First-principles data

- Hf8Al2C3N3 (P-3m1): r²SCAN density of states N(E) averaged over approximately EF ± 0.4 eV 0.313 states/eV per atom
- VMoGe4 (P21/m): LDA density of states N(E) averaged over approximately EF ± 0.4 eV 0.436 states/eV per atom